First-principles data

Crystal, Symmetry, Method, Pb-site bond length averaged over the 9 nearest neighbours [Å]
Pd8Pb2Bi, C2/m, DFT-r2SCAN, 2.809